Compound & Symmetry & System & Method & Computed band gap Eg [eV] \\
\hline
Co2TiHfB6 & Amm2 & (1+1) SL & HSE06 & 0.00 \\